{"compound": "monoclinic Ca₆Ge₂OS", "space_group": "C2/m", "method": "r²SCAN", "remark": "doubtful: the cell and its end members may not have kept one structure", "energy of mixing from Ca3GeO and Ca3GeS in the Imma structure [meV/atom]": 36.73}